We ran r2SCAN on ordered Hf$_{0.5}$Ti$_{0.5}$Ni$_2$Al (P4/mmm) (remark: metallic, and in good metals electrons carry most of the heat) and found that its bulk over shear modulus is 2.60, its longitudinal sound speed is 5.74 km/s, its transverse sound speed is 2.89 km/s, its mean sound speed is 3.24 km/s, its Debye temperature is 409 K and its minimum lattice thermal conductivity is 1.2 W/(m K).

When Fe3IrPd12 (P4/mmm) is calculated with r2SCAN, the volume is 14.5 Å³ per atom.

When Cm$_4$Rh$_3$Cu (Pmm2) is calculated with r2SCAN, the net moment is 0.00 μB per formula unit.

When La6RuAg5 (Cmmm) is calculated with r2SCAN, the unscreened plasma energy of free electrons is 3.58 eV, the least unscreened plasma energy over polarisations is 3.33 eV, the lowest plasmon is 10.71 eV, the sunlight absorbed by an opaque piece is 42 %, the daylight through a 10 nm film is 26 % and the width of hyperbolic range is 0.00 eV.

When MgNiPd6 (P4/mmm) is calculated with r2SCAN, the volume is 14.6 Å³ per atom.

We ran r2SCAN on ZrPd$_{12}$In$_3$ (P4/mmm) and found that its field gradient Vzz (Zr) is -0.01 ×10²¹ V/m².

We ran r2SCAN on YbAgGa$_2$ (Pnma) and found that its permittivity at 633 nm (ε1) is 5.8 and its permittivity at 633 nm (ε2) is 27.

When CaAgAl$_3$ (Cmcm) is calculated with r2SCAN, the states at the Fermi level per eV per atom of its element (Ca 3d) is 0.32, the states at the Fermi level per eV per atom of its element (Ag 4d) is 0.046 and the states at the Fermi level per eV per atom of its element (Al 3p) is 0.35.

We ran r2SCAN on Y$_2$ZrAl (Imm2) and found that its formation energy is -0.16 eV per atom.

When Rb3Tm3ThTe8 (R-3m) is calculated with r²SCAN+rVV10, the nearest neighbours (Tm–Te) is 3.05 Å, the nearest neighbours (Th–Te) is 3.14 Å and the nearest neighbours (Rb–Te) is 3.62 Å.

When Ba$_2$CuZnO$_4$ (P4/mmm) is calculated with r²SCAN shifted to the HSE06 gap, the calculated onset above band gap is 0.40 eV, the onset of direct absorption at 10 per μm is 2.62 eV, the direct absorption at 589 nm is 0.00 per μm and the efficiency of an ideal solar cell 0.5 μm thick by direct absorption is 8.4 %.

We ran r2SCAN on Hf3MoRu2 (P4/mmm) and found that its elastic constant (C11) is 331 GPa, its elastic constant (C12) is 143 GPa, its elastic constant (C13) is 116 GPa, its elastic constant (C33) is 339 GPa, its elastic constant (C44) is 80.2 GPa and its elastic constant (C66) is 78.3 GPa.